According to r2SCAN, Be2Al2O5 (C2/c) has a mean atomic volume of 8.0 Å³/atom.
At the r²SCAN+rVV10 level, Cs2AgScCl6 (Fm-3m) shows a mean atomic volume of 27.9 Å³/atom.